First-principles data

PBEsol run on LaIrZn [P-6m2, hexagonal] finished: lowest optical phonon at the zone centre (negative if imaginary) = 70.28 cm⁻¹